Simulation summary

| formula | symmetry | method | result |
|---|---|---|---|
| Zr₂PS | R3m | G0W0@r²SCAN | G0W0 electron lifetime at 2 eV 4.9 fs; inelastic mean free path of electrons at 2 eV from one-shot GW 2.0 nm; inelastic mean free path of electrons at 5 eV from one-shot GW 0.6 nm; G0W0 hole lifetime at 2 eV 4.3 fs; hot-hole inelastic mean free path λh at 2 eV from one-shot GW 2.1 nm |
| Mo₃Zn₂N(1 1 1) slab | P4₁32 | DFT-r2SCAN | surface energy per unit area 2.3 J/m2 |